hydroxylated α-cristobalite SiO2(101) (single silanols, 4.9 OH/nm²), reaction O-SiH2(NHtBu)* + NH3 → O-SiH(NH2)(NHtBu)* + H2 (co-reactant's ligand exchange; following O-H* + SiH2(NHtBu)2 → O-SiH2(NHtBu)* + tBuNH2; the grafted Si is bonded to one O of the surface), slab area 1.63 nm² per cell; transition-state theory on RPBE//r2SCAN+rVV10 (remark: r2SCAN+rVV10 missed its lab check on barriers; a higher saddle may lie on the way); log10(r/s⁻¹) per free site from the gas at 1 Torr and 100 °C: -17.1; log10(r/s⁻¹) per free site from the gas at 1 Torr and 200 °C: -13.3; log10(r/s⁻¹) per free site from the gas at 1 Torr and 300 °C: -10.9; log10(r/s⁻¹) per free site from the gas at 1 Torr and 400 °C: -9.1; log_10 k(100 °C) for barrier crossing by the adsorbed reactant (k in s⁻¹): -10.7; log_10 k(200 °C) for barrier crossing by the adsorbed reactant (k in s⁻¹): -6.1
aqueous cleavage of the Si-O bond of Si(OH)3-OC(O)CH3 (a cluster model of deposited SiO2) by water (helped by H3PO4), associative attack at 1 molar etchant, with 3 more water molecules included explicitly; r2SCAN-D4/SMD//B3LYP-D4 (remark: this method missed its lab check; no saddle was found, so a constrained structure stands in for it; in ωB97M-V/SMD it lies below a neighboring minimum, so is no barrier from that side); Gibbs free energy change at 25 °C from the separated reactants to transition state 1 (Si-O bond-forming step): 29.8 kJ mol⁻¹
non-crystalline Al2O3 carrying 7.2 OH per nm² of surface, N atom (in C8H25N4Zr; bonded to 2 C and Zr; one of 3 alike) of reacted Zr(NMe2)4 (turned into C8H25N4Zr (with H from the slab, on O)), adsorbed at an areal density of 0.45/nm²; HSE06 ΔSCF on r2SCAN+rVV10 geometries (remark: its lab check passed, but had no case like this; one small patch, and a learned potential made the glass; the surface is metastable, as it has a lower form; other products may be lower); N 1s binding energy (referenced to the vacuum level of the adsorbate-free surface, calibrated to one measured line): 402.31 eV
ordered GeSe0.75S0.25 (P-1), point defect Ti_Ge, ordered alloy, Wyckoff position 2i, coordination 1 S + 2 Se, d_avg = 2.53 Å, Δμ = 0 relative to the pure elements; rev-vdW-DF2 with HSE06 band edges (remark: not checked against measurements); formation energy with the Fermi level at midgap: -0.57 eV; lowest-formation-energy charge state at midgap: 1 e
AlSb, point defect Cu_i, charge state +1; r2SCAN + T-matrix (remark: not checked against measurements; the defect's scattering is probably a little low; a charged defect's resonance can depend on the cell's size); first (lowest) phonon-scattering resonance frequency, from phase shifts, whether sharp or broad: 1.5 THz
bixbyite In2O3 (Ia-3), N_O–N_O pair, charge +2, spin 1, about C2 symmetry, nucleus: O with 4 In at 2.13 to 2.25 Å, 3.5 Å from the atom with the most spin, mean of 2 alike; DFT-HSE06; ¹⁷O HFC principal value Aii (lowest in magnitude): -1.42 MHz; ¹⁷O A-tensor eigenvalue of intermediate magnitude: -1.42 MHz; principal component of A(¹⁷O) with the largest absolute value: -4.30 MHz; core spin-polarisation contribution to A_iso(¹⁷O): 0.68 MHz
Ru (Fm-3m), in tension along [211], other stresses relaxed; DFT-r2SCAN (remark: past the first instability in r2SCAN); transverse strain ε⊥ orthogonal to [01-1] and the load under an applied tensile strain of 7.5%: -1.2 %; transverse strain ε⊥ orthogonal to [01-1] and the load under an applied tensile strain of 10%: -1.7 %; transverse strain ε⊥ orthogonal to [01-1] and the load under an applied tensile strain of 12.5%: -2.1 %; transverse strain ε⊥ orthogonal to [01-1] and the load under an applied tensile strain of 15%: -2.7 %; transverse strain ε⊥ orthogonal to [01-1] and the load under an applied tensile strain of 17.5%: -3.3 %; transverse strain ε⊥ orthogonal to [01-1] and the load under an applied tensile strain of 19%: -3.7 %
amorphous oxide with a metal composition of In:Ga:Zn = 1:3:6, Zn atom (bonded to 4 O; 3.37 Å from the defect) at an O vacancy (charge 0; the missing O was bonded to 1 Ga and 2 Zn; nearest metals Zn at 1.3 Å, Ga at 1.6 Å, Ga at 2.8 Å, Zn at 2.9 Å and Zn at 3.4 Å); DFT-r2SCAN (remark: such values missed their lab check; a learned potential made the glass); C_Q (e²qQ/h) of ⁶⁷Zn: 18.0 MHz; quadrupole asymmetry parameter η: 0.73
α-PbO2-type TiO2 with 4 P for Ti and 1 Ti vacancy in 16 formula units, lowest arrangement found, stress-free; DFT-PBEsol (remark: the same calculation in r2SCAN+rVV10 missed its lab check; the rutile cell can't hold a distortion that may lower it; the α-PbO2-type cell is partly reconstructed; these methods wrongly put other TiO2 phases below rutile; the α-PbO2-type cell's phonons weren't tested); total energy referenced to the rutile polymorph: -54.0 meV per formula unit
antipolar orthorhombic (Pbca) ZrO2 with Nd on 6.25% of the cation sites and compensating vacancies on 1.56% of the O sites, clamped to the polar phase's (001) plane at -2% biaxial strain, in its own lowest orientation, one quasi-random Zr30Nd2O63 cell; HSE06 on r2SCAN+rVV10 geometries (remark: not checked against measurements); energy difference from the polar Pca2_1 film, E − E_film(Pca2_1): -27.7 meV per formula unit
amorphous InGaZnO4 surface carrying 6.9 × 10¹⁴ OH/cm², band of the C-H stretch of CH bonded to two C and O (one mode per cell) at the reacting site after the step O-AlMe(OiPr)* + H2O → O-Al(OH)(OiPr)* + CH4 (earlier: AlMe2(OiPr) monomer binds at O-H and loses Me as CH4), supercell cross-section 1.2 nm²; r2SCAN+rVV10 (remark: such values missed their lab check in r2SCAN+rVV10; one small patch, and a learned potential made the glass; the product may have lower forms); harm. freq.: 3028 cm-1; anharmonic wavenumber ν̃_anh (Morse approximation): 2898 cm-1; harmonic wavenumber after deuteration (H → D): 2232 cm-1
amorphous indium-gallium oxide (1:2 In:Ga), Ga atom (bonded to 4 O; 2.30 Å from the defect) at an O vacancy holding two H (charge 0; as two H on metals; the missing O was bonded to 2 In and 1 Ga; nearest metals Ga at 1.9 Å, Ga at 2.7 Å, In at 2.9 Å, Ga at 3.2 Å and In at 3.3 Å); DFT-r2SCAN (remark: not checked against measurements; a learned potential made the glass; with the core hole its sign may differ); initial-state chemical shift of the Ga 1s binding energy from its mean in the defect-free film: -0.36 eV; initial-state Ga 1s core-level shift (CLS) from the same atom's binding energy in the pristine structure: 0.09 eV